DFT results

- AlGaIn₂O₆ (R3, #146), (112̄0) plane strained biaxially by +0.5%: MACE-MPA-0 (machine-learned potential) average volume per atom 11.2 Å3/atom
- SnGeSTe (R3m, #160), (0001) plane strained biaxially by -1.2%: PBEsol (remark: without LO-TO splitting) maximum zone-center phonon frequency (no LO-TO splitting) 200 cm-1
- Hf₂CaSrO₆ (Pmm2, #25): SevenNet-0 (machine-learned potential) softest optical mode frequency at q = 0 (negative if unstable) -153.1 cm-1
- HfMn (P-6m2): MACE-MPA-0 (machine-learned potential) (remark: not the ground state; doubtful: it relaxed to a cell whose proportions differ from the given one's by over 8%) formation energy per atom 0.20 eV per atom
- ZrLaC₄ (C2/m, #12): SevenNet-0 (machine-learned potential) (remark: doubtful: it relaxed to a cell whose proportions differ from the given one's by over 8%) bulk modulus B 125 GPa
- PbSi₄C₄Sn (P3m1, #156), (0001) plane strained biaxially by +2.4%: LDA average volume per atom 14.7 Å3/atom
- GaInS₃ (P6₃/mmc, #194): r²SCAN CBM effective mass 0.07 mₑ
- ScInZn₃O₆ (R3m, #160): PBE average volume per atom 12.9 Å3/atom